Simulation summary

Compound; Functional; Remark; n-type Schottky barrier height [eV]; p-type Schottky barrier height [eV]
Cr3Ge/AlGaN2 (10-10) interface; r²SCAN with HSE06 band edges; this method failed its lab check; 1.95; 2.23